Calculated properties

Y substituting for Al paired with O substituting for N at the 180° domain wall on (101̄0) in wurtzite AlN, zigzag inversion domain boundary IDB*, charge state +1, defect at fractional coordinates (0.333, 0.667, 0) and (0.333, 0.667, -0.5) of the non-polar parent cell, one defect per 93 Å² of wall | r²SCAN+rVV10 (remark: not checked against measurements; uncorrected for its images' field, which can attract the wall) | binding energy to the wall (positive if they attract): -0.009 eV | size of its energy difference between the two domains: 0.393 eV
B on the Al site at the 180° domain boundary on the (101̄0) plane in wurtzite AlN, zigzag-type IDB*, defect charge state 0, defect coverage of one per 185 Å² of wall | HSE06 on r²SCAN+rVV10 geometries (remark: not checked against measurements) | binding energy to the wall (positive if they attract): 0.169 eV | size of its energy difference between the two domains: 0.000 eV
Zr in place of Hf at the 180° domain wall on (010) in polar orthorhombic (Pca21) HfO2, with the tetragonal pattern kept and the polar layers in register, charge 0, defect at (0, 0, 0) of the non-polar parent's cell, one defect per 53 Å² of wall | r²SCAN on r²SCAN+rVV10 geometries (remark: not checked against measurements) | binding energy to the wall (positive if they attract): 0.028 eV | size of its energy difference between the two domains: 0.000 eV
Al_Hf at the 180° domain wall on (100) in polar orthorhombic Hf₀.₅Zr₀.₅O₂ (space group Pca2_1), tetragonal motif maintained, polar layers lined up, layer-by-layer cation alternation along the c axis, -1 charge state, defect at x = 0, y = 0, z = 0 of the nonpolar parent cell, 1 defect per 51 Å² of domain wall | LDA on r²SCAN+rVV10 geometries (remark: not checked against measurements; the two domains differ here, though by symmetry they shouldn't; the fixed cell favours places midway through a step; uncorrected for its images' field, which can attract the wall) | binding energy to the wall (positive if they attract): -0.019 eV
wurtzite AlN with a pair of Sc atoms on Al sites at the 180° domain wall on (213̄0), IDB*-type boundary kinked every 2½ cells, advancing by displacement of its kinks, defect in the 0 charge state occupying (0.333, 0.667, 0) and (-0.333, 0.333, 0.5) of the non-polar parent structure's cell, 82 Å² of wall per defect | PBEsol on r²SCAN+rVV10 geometries (remark: not checked against measurements) | binding energy to the wall (positive if they attract): 0.047 eV | size of its energy difference between the two domains: 0.000 eV
substitutional B–Sc pair on Al sites at the 180° (213̄0) domain wall of wurtzite AlN, IDB*-type boundary kinked every 2½ cells, advancing by displacement of its kinks, defect in the 0 charge state occupying (0.333, 0.667, 0) and (-0.333, 0.333, -0.5) of the non-polar parent structure's cell, 82 Å² of wall per defect | HSE06 on r²SCAN+rVV10 geometries (remark: not checked against measurements) | binding energy to the wall (positive if they attract): 0.158 eV | size of its energy difference between the two domains: 0.091 eV
Y on the Al site at the 180° domain boundary on the (101̄0) plane in wurtzite AlN, zigzag-type IDB*, defect charge state 0, defect coverage of one per 185 Å² of wall | LDA on r²SCAN+rVV10 geometries (remark: not checked against measurements) | binding energy to the wall (positive if they attract): 0.105 eV | size of its energy difference between the two domains: 0.000 eV
La in place of Hf at the 180° domain wall on (110) in polar orthorhombic (Pca21) Hf0.5Zr0.5O2, with the tetragonal pattern reversed and the polar layers in register, cations ordered in planes that alternate along c, charge -1, defect at (0, 0, 0) of the non-polar parent's cell, one defect per 74 Å² of wall | PBEsol on r²SCAN+rVV10 geometries (remark: not checked against measurements; the wall slides freely from some places; the wall is held partway through a step, so it depends on the defects' spacing; uncorrected for its images' field, which can attract the wall) | binding energy to the wall (positive if they attract): 0.100 eV